{"compound": "low-density amorphous structure of InGaZnO₄ at 5.24 grams per cubic centimetre", "system": "Zn atom (neighbours O at 1.86 and 1.99 Å; H at 1.63 and 1.87 Å; nearest metal Zn at 2.84 Å; 1.63 Å from the defect) at an O vacancy holding two H (charge 0; as two H on metals; the missing O was bonded to 2 Ga and 1 Zn; nearest metals Zn at 1.7 Å, Ga at 2.0 Å, Ga at 2.7 Å, Zn at 2.8 Å and Zn at 3.5 Å)", "method": "r²SCAN", "remark": "such values missed their lab check; a learned potential made the glass; includes a lasting rearrangement of the glass", "⁶⁷Zn C_Q [MHz]": 34.1, "quadrupole asymmetry parameter η": 0.59}